Simulation summary

gas-phase reaction [InH2(NEtMe)]2 → 2 InH2(NEtMe) | a collision-limit estimate on PBE0-D3(BJ) (remark: not checked against measurements) | upper-bound log10 k(p→∞) at 200 °C, with k in s⁻¹ -1.3 | upper-bound log10 k(p→∞) at 300 °C, with k in s⁻¹ 2.4 | upper-bound log10 k(p→∞) at 400 °C, with k in s⁻¹ 5.0
GaN(0001) with adsorbed H, reaction InCH3(g) + H* → InH(CH3)* (insertion in a surface bond) at a surface Ga atom, 75% H coverage of the top-layer atoms, lateral cell area 1.05 nm² | r2SCAN+rVV10 (remark: not checked against measurements; other bonds change too) | reverse activation barrier Ea(rev) 1.56 eV
gas-phase dissociation GeH2MeCl → GeH2Cl + CH3 | r2SCAN-D4//ωB97X-D3(BJ) (remark: not checked against measurements) | D_0 3.11 eV
tetragonal rubidium copper sulfide (RbCu4S3) (P4/mmm), crystal structure from r2SCAN | DFT-HSE06 | (ρ₀λ)_a, constant mean free path 22.0 ×10⁻¹⁶ Ω m² | resistivity–mean free path product for transport along c, constant-λ approximation 115 ×10⁻¹⁶ Ω m² | ρ×λ figure of merit (constant mean free path, from the isotropic average of the conductivity tensor) 30.2 ×10⁻¹⁶ Ω m²